DFT results

Compound  Space group  Method  Lowest zone-centre optic mode frequency (negative when imaginary) [cm⁻¹]
VAsO5  Pmn21  MACE-MPA-0+D3(BJ) (machine-learned potential)  60.59
Pt2Zr2GeSi  R3m, rhombohedral  PET-OMat-S+D3(BJ) (machine-learned potential)  76.19